Simulation summary

## Si0.5Ge0.5(100)-(2×1), with one H on each dimer atom, band of the bend of GeH bonded to Ge and two Si (2 modes per cell) at the reacting site before the step Si-H* + Hf(NEtMe)4 → Si-Hf(NEtMe)3* + HNEtMe, 1.2 nm² cell
r²SCAN+rVV10 results
remark: one random arrangement of the alloy
intensity-weighted band centre (harmonic): 558 cm^-1
harmonic frequency with H replaced by D: 398 cm^-1

## hydroxylated (101) surface of α-cristobalite SiO$_2$, 4.9 OH nm⁻², all single silanols, reaction O-H* + O-WF5* → (O)2WF4* + HF (later ligand exchange; following O-H* + WF6 → O-WF5* + HF; the grafted W is bonded to one O of the surface), surface supercell of 1.63 nm²
transition-state theory on r²SCAN+rVV10 results
remark: this method missed its lab check on barriers
log10(k/s⁻¹) at 100 °C: -4.6
log10(k/s⁻¹) at 200 °C: -1.2
log10(k/s⁻¹) at 300 °C: 1.0
log10(k/s⁻¹) at 400 °C: 2.5

## polar orthorhombic (Pca21) ZrO2 with Ge on 6.25% of the cation sites and Sn on 6.25% of the cation sites, stress-free, one quasi-random Zr28Ge2Sn2O64 cell, uniform polarization reversal with oxygen crossing the cation planes, through Pbcm
LDA results
remark: not checked against measurements
barrier height for polarization switching: 133.1 meV per formula unit
total energy change on polarization reversal with the dopant configuration frozen: 0.1 meV per formula unit
half of the polarisation reversal 2P_s along the c-axis: 78.4 μC/cm2

## bare 2×2-reconstructed Si(111) containing adatoms and rest atoms, following bromine adsorption to 5.2 × 10¹⁴ cm⁻², reaction HBr(g) → Br(surface) + 1/2 H2(g), cell area 1.53 nm²
RPBE//r²SCAN+rVV10 results
remark: r2SCAN+rVV10 missed its lab check on metals; a rebuilt layer, which a real surface needn't reach
cumulative average reaction energy up to this coverage, starting from zero: -1.40 eV